Pca2₁ ZrO2 with 3.12% Y on cation sites and 1.56% Cl on anion sites (zero stress, one Zr31YO63Cl special quasirandom structure (SQS)) was studied in r2SCAN+rVV10, where its effective coordination number (ECN) of Cl equals 3.1 and its average bond length of Cl equals 2.484 Å.